Within r²SCAN, Fr$_3$NbF$_8$ (I$\bar{4}$2m) is found to have an electric field gradient V$_{zz}$ at Nb of -4.94 ×10²¹ V/m², a quadrupole asymmetry parameter for niobium of 0.00, a magnitude of e²qQ/h at the Nb site of 38.2 MHz and a max. NQR freq. (Nb) of 6.37 MHz.